Calculated properties

With r2SCAN, we obtain for Sr3InO (Pm-3m) (+2% biaxial strain in the (001) plane, other dimensions held) (remark: without LO-TO splitting) a highest-frequency Γ mode without LO–TO splitting of 229 cm^-1.
Calculations on Cd2Zn4S3Se3 (No. 156) (+1% (10-10) biaxial strain, out-of-plane dimension fixed) with DD-RSH-CAM yield a computed minimum direct energy gap of 2.126 eV.
Calculations on CuAlSnSe4 (No. 82) with HSE06 yield a computed band gap of 1.8 eV. Experiment gives CuAlSnSe4 (tetragonal) a band gap of 1.9 eV.
Calculations on MgScCu (No. 63) with PBEsol yield a θ_D^el of 324.9 K.
Calculations on HfSnTe4 (No. 12) with r²SCAN+D3(BJ) (remark: without LO-TO splitting) yield a highest-frequency Γ mode without LO–TO splitting of 175 cm^-1.
Calculations on ScHfZnGa (No. 99) with LDA yield an average DOS within approximately ±0.2 eV of the Fermi level of 0.368 states/eV per atom and a mean Fermi speed of 2.761 10⁵ m/s.
With PBEsol+SOC, we obtain for Ca2FeWO6 (No. 225) a magnetic moment per atom of 0.4 μB/atom.
Calculations on InGaP2 (P3m1) (-1.5% uniaxial strain along [1-100]) with LDA yield a volume of 22 Å³/atom.